Computed values

Formula, Symmetry, Case, experimental value, Method, Calculated band gap [eV]
GaSbSSe2, P3m1, -, -, rVV10, 0.00
2H-MoTe2, P63/mmc, +2.4% shear strain between [11-20] and [0001], "unstrained MoTe2 (P63/mmc): band gap = 1.0 eV (single crystal, resistivity versus temperature)", HSE06, 1.19
RuGaGe, F-43m, -, -, PBEsol+SOC, 0.00
AuB, I4/mmm, on the lattice of PtB, -, rev-vdW-DF2, 0.00
ZnAl5, P-1, -, -, PBEsol, 0.00
Y8Si5C, I-4, "+2.4% biaxial strain in the (001) plane, other dimensions held", -, HSE06, 0.00
Au2Ag5, C2/m, -, -, HSE06, 0.00
CuAuSn, I4/mmm, +4.5% uniaxial strain along [110], -, AM05, 0.00
CoSb3, Im-3, at 1.5 GPa, "CoSb3 (skutterudite, Im-3) at ambient pressure: band gap = 0.23 eV", HSE06, 0.70
Ba2Zn2OSe2F2, I4/mmm, -, -, sX-LDA, 2.62
VSn, I4/mmm, -, -, LDA, 0.00
Rb2PbCl6, Fm-3m, -, -, HISS, 2.92
Zn3Al3SbAs2Se3, Cm, -, -, r2SCAN, 1.51
BaCd2AgZn, Fmm2, -, -, HISS, 0.00
TiCuAl, P63/mmc, -, -, PBEsol, 0.00
Ce2O2S, P-3m1, -, -, LDA, 0.00
tetradymite-type Bi2Te2Se, R-3m, +5.4% shear strain between [11-20] and [1-100], "unstrained Bi2Te2Se (R-3m): band gap = 0.29 eV (maximum of Bi2Te3-Bi2Se3 solid solutions, near this composition)", DD-r2SCANH, 0.57
half-Heusler LuNiSb, -, at 4 GPa, -, HSE06, 0.37
cubic Na3Sb, Fm-3m, +0.75% biaxial strain in the (001) plane, "unstrained Na3Sb (α, P63/mmc): band gap = 1.1 eV", HSE06, 1.10
laitakarite (Bi4Se3), R-3m, -3% uniaxial strain along [1-100], -, rVV10, 0.00
MgCdZn3Se5, R3m, -, -, PBEsol, 1.03
In5N2As3, I-4m2, -, -, PBEsol0, 0.34
NaRb2TlF6, R-3, -2.25% biaxial strain in the (0001) plane, -, mBJ, 5.91
Hf3BN2, Immm, -0.75% biaxial strain in the (001) plane, -, r2SCAN+rVV10, 0.00